Calculated properties

At the N12-SX level, Cs3 La3 S1 Te5 (Cm) (remark: doubtful: it includes the strain energy of another functional's geometry) shows an energy of mixing from CsLaS2 and CsLaTe2 in the R-3m structure of 12.49 meV/atom.